Simulation summary

r2SCAN gives orthorhombic Hf2Ni3As3 (space group Pnma) a volume of 15.1 Å³/atom.
r2SCAN gives rhombohedral LiTbS2 (space group R-3m) a volume of 20.6 Å³/atom.